Calculated properties

monoclinic AuPd₅H₄ (space group C2/m, monoclinic) by r²SCAN → mean Bader charge (Pd) 0.13 e, mean Bader charge (Au) -0.15 e, mean Bader charge (H) -0.13 e
ScV2Ni9 (space group P4/mmm) by r²SCAN → mean Bader charge (Sc) 1.50 e, mean Bader charge (V) 1.15 e, mean Bader charge (Ni) -0.42 e
C15 Co₂Pu by r²SCAN → mean Bader charge (Pu) 0.88 e, mean Bader charge (Co) -0.44 e
rhombohedral Rh₄CrGe₂ (space group R-3m, rhombohedral) by r²SCAN → mean Bader charge (Cr) 1.01 e, mean Bader charge (Rh) -0.46 e, mean Bader charge (Ge) 0.41 e
monoclinic In₃Mg₉Sr (space group C2/m, monoclinic) by r²SCAN → mean Bader charge (Sr) 1.27 e, mean Bader charge (Mg) 0.93 e, mean Bader charge (In) -2.98 e
monoclinic AuPd₈Fe₂ (space group C2/m, monoclinic) by r²SCAN → mean Bader charge (Fe) 0.84 e, mean Bader charge (Pd) -0.18 e, mean Bader charge (Au) -0.21 e
Li3Mo(PO4)2 (space group C2/m) by r²SCAN+U → mean Bader charge (Li) 0.91 e, mean Bader charge (Mo) 2.07 e, mean Bader charge (P) 3.87 e, mean Bader charge (O) -1.57 e
tetragonal AuNiLaGe₂ (space group I-4m2, tetragonal) by r²SCAN → mean Bader charge (La) 1.58 e, mean Bader charge (Ni) -0.18 e, mean Bader charge (Au) -0.85 e, mean Bader charge (Ge) -0.27 e
hexagonal Li₈SiO₆ (space group P6₃cm, hexagonal) by r²SCAN → mean Bader charge (Li) 0.88 e, mean Bader charge (Si) 3.29 e, mean Bader charge (O) -1.72 e
monoclinic AlAgTeS (space group Cc, monoclinic) by r²SCAN+rVV10 → mean Bader charge (Ag) 0.31 e, mean Bader charge (Al) 2.19 e, mean Bader charge (Te) -1.11 e, mean Bader charge (S) -1.39 e
monoclinic Rh₂Mg₃La₇ (space group Cm, monoclinic) by r²SCAN → mean Bader charge (La) 0.72 e, mean Bader charge (Mg) -0.40 e, mean Bader charge (Rh) -1.94 e
Mg4Pd5Cu (space group P4/mmm) by r²SCAN → mean Bader charge (Mg) 1.59 e, mean Bader charge (Pd) -1.29 e, mean Bader charge (Cu) 0.11 e
hexagonal PdHfAs (space group P-62m, hexagonal) by r²SCAN → mean Bader charge (Hf) 1.62 e, mean Bader charge (Pd) -0.62 e, mean Bader charge (As) -1.00 e
cubic Cr₄AlCuTe₈ (space group F-43m, cubic) by r²SCAN+rVV10 → mean Bader charge (Cu) 0.25 e, mean Bader charge (Al) 1.98 e, mean Bader charge (Cr) 1.02 e, mean Bader charge (Te) -0.79 e
tetragonal Pd₃LaB (space group P4mm, tetragonal) by r²SCAN → mean Bader charge (La) 1.62 e, mean Bader charge (Pd) -0.52 e, mean Bader charge (B) -0.06 e
tetragonal In₇PdSr₂ (space group P-4m2, tetragonal) by r²SCAN → mean Bader charge (Sr) 1.41 e, mean Bader charge (Pd) -0.84 e, mean Bader charge (In) -0.28 e
triclinic KZn₂HP₂O₈ (space group P-1, triclinic) by r²SCAN → mean Bader charge (K) 0.90 e, mean Bader charge (Zn) 1.41 e, mean Bader charge (H) 0.66 e, mean Bader charge (P) 3.88 e, mean Bader charge (O) -1.52 e
Co5IrPt6 (space group Immm) by r²SCAN → mean Bader charge (Co) 0.61 e, mean Bader charge (Ir) -0.12 e, mean Bader charge (Pt) -0.49 e
orthorhombic ZrRh₂Ge (space group Cmcm, orthorhombic) by r²SCAN → mean Bader charge (Rh) -0.87 e, mean Bader charge (Zr) 1.73 e, mean Bader charge (Ge) 0.00 e
tetragonal Ba₄As₂S (space group I-42d, tetragonal) by r²SCAN+rVV10 → mean Bader charge (Ba) 1.30 e, mean Bader charge (As) -1.85 e, mean Bader charge (S) -1.49 e
tetragonal Al₅HfMg₂ (space group I4/mmm, tetragonal) by r²SCAN → mean Bader charge (Mg) 1.48 e, mean Bader charge (Hf) 0.74 e, mean Bader charge (Al) -0.74 e
hexagonal CuPtNb (space group P-6m2, hexagonal) by r²SCAN → mean Bader charge (Nb) 1.26 e, mean Bader charge (Pt) -1.13 e, mean Bader charge (Cu) -0.13 e
KAgCl2 (space group Cmcm) by r²SCAN+rVV10 → mean Bader charge (K) 0.86 e, mean Bader charge (Ag) 0.55 e, mean Bader charge (Cl) -0.71 e
YMg2Pd4Zn (space group R-3m) by r²SCAN → mean Bader charge (Y) 1.70 e, mean Bader charge (Mg) 1.56 e, mean Bader charge (Pd) -1.29 e, mean Bader charge (Zn) 0.32 e
trigonal IrRhAgO₆ (space group P-31c, trigonal) by r²SCAN → mean Bader charge (Ag) 1.07 e, mean Bader charge (Rh) 1.71 e, mean Bader charge (Ir) 2.19 e, mean Bader charge (O) -0.83 e
tetragonal Th₂FeLaN₅ (space group I4/mcm, tetragonal) by r²SCAN → mean Bader charge (La) 1.95 e, mean Bader charge (Fe) 1.34 e, mean Bader charge (Th) 2.38 e, mean Bader charge (N) -1.61 e
tetragonal AgPd₂Ti (space group P4/mmm, tetragonal) by r²SCAN → mean Bader charge (Ti) 1.57 e, mean Bader charge (Pd) -0.74 e, mean Bader charge (Ag) -0.10 e
rhombohedral U₃AgK₄S₈ (space group R-3m, rhombohedral) by r²SCAN+rVV10 → mean Bader charge (K) 0.80 e, mean Bader charge (Ag) 0.49 e, mean Bader charge (U) 2.05 e, mean Bader charge (S) -1.23 e
monoclinic Ga₂RaBr₈ (space group C2/m, monoclinic) by r²SCAN+rVV10 → mean Bader charge (Ra) 1.65 e, mean Bader charge (Ga) 1.41 e, mean Bader charge (Br) -0.56 e
rhombohedral U₃MnK₂O₁₁ (space group R-3c, rhombohedral) by r²SCAN+U → mean Bader charge (K) 0.87 e, mean Bader charge (Mn) 1.62 e, mean Bader charge (U) 3.03 e, mean Bader charge (O) -1.13 e
triclinic C₁₆H₃₆Cu₂F₁₂N₆O₄P₂ (space group P-1, triclinic) by r²SCAN+rVV10 → mean Bader charge (F) -0.83 e
Hf2NbSn (space group P4/mmm) by r²SCAN → mean Bader charge (Hf) 0.83 e, mean Bader charge (Nb) -0.33 e, mean Bader charge (Sn) -1.34 e